Calculated properties

1. amorphous HfO₂ surface with an OH density of 6.7 nm⁻², reaction [C6H5FN]* + HfCl4 → Cl* + [C6H5FN]HfCl3 at a full inhibitor layer of FC6H4NH2 (bound by FC6H4NH2 + OH* → C6H5NF* + H2O; 3.3 per nm²), 1.19 nm² cell: ωB97M-V//r2SCAN+rVV10 (remark: not checked against measurements; from a constrained structure, not a true saddle; one patch of a glass that a learned potential made; the constraint may raise the top) saddle-point energy relative to the isolated reactants -0.27 eV, surface reaction barrier starting from the adsorbed state 0.57 eV